First-principles data

| crystal | symmetry | system | theory | remark | result |
|---|---|---|---|---|---|
| β-Si3N4 | - | N_i center, charge 0, spin 1/2, about Cs symmetry, nucleus: N with 3 Si at 1.71 to 1.74 Å, 2.73 Å from the atom with the most spin, mean of 2 alike | HSE06 hybrid DFT | - | ¹⁴N isotropic hyperfine coupling constant 5.20 MHz; ¹⁴N dipolar HFCC A_dip (A∥ = A_iso + 2A_dip) 0.76 MHz; C_Q(¹⁴N) -2.17 MHz; asymmetry parameter of the electric-field-gradient (EFG) tensor 0.28; net spin within the atom's Voronoi cell 0.013 electrons; s contribution to the site's PAW-sphere spin magnetisation 0.002 electrons |
| wurtzite GaN | P63mc | Ge on Ga's site next to a vacancy of Ga, charge -1, spin 1/2, about Cs symmetry, nucleus: N with 3 Ga at 1.85 to 1.86 Å, 3.49 Å from the atom with the most spin, mean of 2 alike | r2SCAN on HSE06 geometries | in a test radical the isotropic part was over 25% off the all-electron value | ¹⁴N isotropic hyperfine coupling constant 5.17 MHz; ¹⁴N dipolar HFCC A_dip (A∥ = A_iso + 2A_dip) 2.51 MHz |
| sinoite (Si2N2O) | - | F_O–H_i complex, charge -1, spin 1/2, about Cs symmetry, nucleus: N with 3 Si at 1.71 to 1.81 Å, 1.81 Å from the atom with the most spin, mean of 2 alike | DD-PBE0 on HSE06 geometries | this charge is never the stable one | ¹⁴N isotropic hyperfine coupling constant 5.23 MHz; ¹⁴N dipolar HFCC A_dip (A∥ = A_iso + 2A_dip) 1.11 MHz; C_Q(¹⁴N) -2.37 MHz; net spin within the atom's Voronoi cell 0.026 electrons |
| AlN | - | As_N center, charge +1, spin 1/2, about C3v symmetry, nucleus: N with 4 Al at 1.88 to 1.91 Å, 3.19 Å from the atom with the most spin, mean of 3 alike | DD-PBE0 on HSE06 geometries | - | ¹⁴N isotropic hyperfine coupling constant 4.90 MHz; ¹⁴N dipolar HFCC A_dip (A∥ = A_iso + 2A_dip) 2.30 MHz; C_Q(¹⁴N) 0.28 MHz; net spin within the atom's Voronoi cell 0.043 electrons |
| c-BN | - | V_B center, charge -1, spin 1, about Cs symmetry, nucleus: N with 4 B at 1.56 to 1.59 Å, 2.45 Å from the atom with the most spin, mean of 4 alike | r2SCAN on HSE06 geometries | in a test radical the isotropic part was over 25% off the all-electron value | ¹⁴N isotropic hyperfine coupling constant 4.11 MHz; ¹⁴N dipolar HFCC A_dip (A∥ = A_iso + 2A_dip) 1.33 MHz |